DFT results

Sn2CGe (I-42d, #122) by mBEEF (remark: doubtful: it includes the strain energy of another functional's geometry) → formation energy 0.55 eV per atom
Co6MoTa (P-6m2, #187) by SevenNet-0 (machine-learned potential) → formation energy -0.18 eV per atom
Zn2SnK2Te4 (C2/m, #12) by DFT (LDA) → formation energy -0.58 eV per atom
Al2Ga3N2Sb3 (I-4m2, #119) by DFT-PBEsol → formation energy -0.01 eV per atom
AgLa2Si (Pmmm, #47) by hybrid DFT (HSE06) → formation energy -0.46 eV per atom
BaZnAgSnGe (Imm2) by hybrid DFT (HSE06) → formation energy -0.40 eV per atom
LiAgO2 (Pmna) by DFT (r2SCAN) → formation energy -0.87 eV per atom
HgAg2SiS3Te (Cm, #8) by MACE-MPA-0 (machine-learned potential) → formation energy -0.27 eV per atom